We ran RPBE on r2SCAN geometries on dissolved Ir in MoC (P-6m2) (rich limits set by the pure elements or spontaneous vacancies, ignoring other compounds) (remark: the same calculation in r2SCAN missed its lab check) and found that its equilibrium activation energy for diffusion by the Mo vacancy mechanism, relative to its most stable site (Mo-rich limit) is 8.47 eV and its equilibrium activation energy Q for diffusion via Mo vacancies in the C-rich limit, measured from its lowest-energy site is 8.10 eV.